Calculated properties

With PBEsol, we obtain for the Si₂CGe(112̄0) surface [R3m] (8.5 Å slab) a workfunction of 4.54 eV.
Calculations on the (110) surface of YInN2 [P4/mmm] (9.5 Å film) with PBE yield a workfunction of 3.61 eV.
With LDA, we obtain for the NiPt(112̄0) surface [R3̄m] (8.0 Å slab) a workfunction of 5.00 eV.
Calculations on the W₂MoGe₃Si₃(010) surface [Cm] (9.3 Å slab) with PBEsol yield a workfunction of 4.37 eV.